formula & case & theory & remark & shortest edge of the pseudocubic cell [Å] & middle edge of the pseudocubic cell [Å] & longest edge of the pseudocubic cell [Å] \\
\hline
polar Pca2₁ phase of HfO$_{2}$ with 6.25 cat.% La and compensating vacancies on 1.56% of O sites & Hf$_{30}$La$_{2}$O$_{63}$ SQS supercell, one configuration, matched to the polar phase's (111) plane at +3% biaxial strain, own lowest-energy orientation & r2SCAN+rVV10 & not checked against measurements & 5.114 & 5.134 & 5.334 \\